DFT results

Calculations on the gas-phase reaction Mg(acac)2(SMe2) → Mg(acac)2 + Me2S (acac: acetylacetonato) with PBE0-D3(BJ) yield a Mg-S distance to the leaving ligand in the reactant of 2.684 Å, a total Wiberg-Mayer bond order to the leaving ligand of 0.12, a relaxed force constant of the bond that breaks of 31 N/m, a Bader charge on the leaving ligand in the reactant of 0.02 e and an electronic dissociation energy to unrelaxed fragments of 72 kJ/mol.